When near-interfacial V_O defect containing 2 added H atoms, a-ZrO₂ on a-Al₂O₃ (a-Al₂O₃ side of interface 1, d = 0.1 Å) is calculated with TASK (remark: one site in one model; a metastable level in HSE06; the same calculation in HSE06 missed its lab check), the +1/0 CTL referenced to the VBM of amorphous ZrO₂ is 2.11 eV.